{"formula": "the gas-phase reaction MoO2Br2 + cyclo[OSiH2OSiH2] → MoO2(OSiH2OSiH2Br)Br", "case": "second reactant: a molecular model of a siloxane ring of two Si; surface modeled: silica", "xc": "transition-state theory with Eckart tunneling on ωB97M-V//ωB97X-D3(BJ)", "remark": "not checked against measurements; overstated, as the saddle lies below the reactants", "log10 of the fraction of collisions leading to reaction at 100 °C (high-pressure limit)": -5.0, "log10 of the fraction of collisions leading to reaction at 200 °C (high-pressure limit)": -5.1, "log10 of the fraction of collisions leading to reaction at 300 °C (high-pressure limit)": -5.1, "log10 of the fraction of collisions leading to reaction at 400 °C (high-pressure limit)": -5.2}